{"compound": "cubic Pt7Cu", "space_group": "Fm-3m, #225", "system": "Ga-on-Cu substitution, 1-in-4 replacement", "method": "BEEF-vdW", "remark": "doubtful", "substitution energy [eV]": -1.2}
{"compound": "monoclinic ordered Mg2.5Zn0.5In", "space_group": "C2/m, #12", "system": "neutral antisite In on the Mg sublattice (next to 4 In, 6 Mg and 2 Zn), 32-atom host supercell", "method": "LDA", "density of states within about 0.4 eV of the Fermi level [states/eV per atom]": 0.371}
{"compound": "(10-10) rhombohedral Pd5Ni surface", "space_group": "R32, #155", "system": "5.4 Å slab", "method": "HSE06", "work function [eV]": 4.8}
{"compound": "cubic ordered Rb0.75K0.25H", "space_group": "Pm-3m, #221", "method": "LDA", "calculated widest gap near the Fermi level [eV]": 2.248, "calculated gap between filled and empty levels [eV]": 2.248}
{"compound": "(110) tetragonal Sc2TiAs3 surface", "space_group": "I4/mmm, #139", "system": "10.6 Å slab", "method": "PBEsol", "density of states within about 0.2 eV of the Fermi level [states/eV per atom]": 0.380}
{"compound": "Mn5NiS8", "space_group": "I-4m2", "system": "Co substituting for Mn (6-fold site), 1 in 10", "method": "r2SCAN", "remark": "doubtful: it includes the strain energy of another functional's geometry", "substitution energy [eV]": 0.7}
{"compound": "Ga3Al2P5", "space_group": "C2", "method": "LDA", "remark": "doubtful: it includes the strain energy of another functional's geometry", "energy of formation [eV/atom]": -0.5}
{"compound": "Mn21Au2C6", "space_group": "R3m", "system": "close pair", "method": "r2SCAN", "remark": "doubtful: it includes the strain energy of another functional's geometry", "interaction energy of the pair (negative for attraction) [eV]": -0.516}
{"compound": "(100) orthorhombic InGa2As2Sb surface", "space_group": "Imm2, #44", "system": "8.4 Å slab", "method": "LDA", "ionization energy [eV]": 4.8}
{"compound": "monoclinic LaRhSn2", "space_group": "P21/m, #11", "method": "HSE06", "density of states within about 0.4 eV of the Fermi level [states/eV per atom]": 0.318}
{"compound": "monoclinic Pd5Se4", "space_group": "P21/c, #14", "method": "LDA", "energy of formation [eV/atom]": -0.2}
{"compound": "(11-20) trigonal IrCu3Al6 surface", "space_group": "P3m1, #156", "system": "8.3 Å slab", "method": "PET-OMAD-S (machine-learned potential)", "surface energy [J/m2]": 1.4}
{"compound": "(11-20) hexagonal Ti4AuC2Sb surface", "space_group": "P-6m2, #187", "system": "7.8 Å slab", "method": "r2SCAN+SOC", "density of states within about 0.2 eV of the Fermi level [states/eV per atom]": 0.570}
{"compound": "(001) monoclinic Ni8Ga2Sb surface", "space_group": "C2/m, #12", "system": "5.5 Å slab", "method": "HSE06", "work function [eV]": 4.5}
{"compound": "monoclinic Cu2SiS3", "system": "Cr-on-Cu substitution (site 1 of 2), Cr doping level: 8.33%", "method": "PBEsol", "net spin moment of the cell [μB]": 5, "largest spin moment on one atom [μB]": 3.577}
{"compound": "trigonal PdSeS", "space_group": "P3m1, #156", "system": "Cl-on-S substitution, 1-in-9 replacement", "method": "r2SCAN+D3(BJ)", "density of states within about 0.4 eV of the Fermi level [states/eV per atom]": 0.370}
{"compound": "triclinic Cs4CuNi3As4", "space_group": "P1, #1", "method": "r2SCAN", "mean distance from Ni to its 5 nearest neighbours [Å]": 2.365}
{"compound": "hexagonal Rh2Al5", "space_group": "P63/mmc, #194", "system": "Ge-on-Al substitution (next to 6 Al and 6 Rh), 1-in-20 replacement", "method": "PBEsol", "density of states within about 0.4 eV of the Fermi level [states/eV per atom]": 0.232}
{"compound": "monoclinic Ti3AgAl4", "space_group": "P2/m, #10", "system": "neutral Al vacancy (next to 2 Ag, 4 Al and 6 Ti), 32-atom host supercell", "method": "LDA", "density of states within about 0.4 eV of the Fermi level [states/eV per atom]": 0.799}
{"compound": "(110) tetragonal Ta5Ru3 surface", "space_group": "P4/mmm, #123", "system": "11.2 Å slab", "method": "HSE06", "remark": "doubtful: it includes the strain energy of another functional's geometry", "surface energy [J/m2]": 2.5}
{"compound": "(110) tetragonal Cu8In surface", "space_group": "I4/mmm, #139", "system": "11.0 Å slab", "method": "rev-vdW-DF2", "remark": "doubtful: it includes the strain energy of another functional's geometry", "surface energy [J/m2]": 1.8}
{"compound": "Mg2Ag3In", "space_group": "Cmmm", "system": "Ga substituting for In, 16.7% Ga", "method": "HSEsol", "density of states within about 0.4 eV of the Fermi level [states/eV per atom]": 0.200}
{"compound": "orthorhombic KLiO", "space_group": "Cmce, #64", "method": "HSE06", "calculated smallest direct gap [eV]": 4.007}
{"compound": "(110) tetragonal TaMoO4 surface", "space_group": "I41md, #109", "system": "9.7 Å slab", "method": "r2SCAN+D3(BJ)-ATM", "surface energy [J/m2]": 1.5}